First-principles data

Compound	Case	Functional	Remark	Result
α-quartz SiO2(0001) with 9.7 geminal silanols per nm²	etch step (*O)2SiCl2 + HF(g) → (*O)SiCl2F + *OH (HF breaking the Si-O back bond), 1.44 nm² cell	r2SCAN+rVV10	this method missed its lab check on barriers	activation barrier (from the adsorbed state) 1.52 eV; transition-state energy (relative to the separated reactants) 1.02 eV; reverse barrier 1.03 eV
dimer-reconstructed Si(100)-(2×1) surface with each dimer atom capped by one Cl	etch step (*O)2(*SiCl)SiCl + HCl(g) → (*O)2SiCl2 + *SiHCl (HCl breaking the Si-Si dimer bond; O inserted in two of its back bonds), cell area 1.18 nm²	ωB97M-V//r2SCAN+rVV10	r2SCAN+rVV10 missed its lab check on barriers	activation barrier (from the adsorbed state) 2.01 eV; transition-state energy (relative to the separated reactants) 1.87 eV; reverse barrier 2.78 eV; overall barrier (largest rise from any state to a later one) 2.01 eV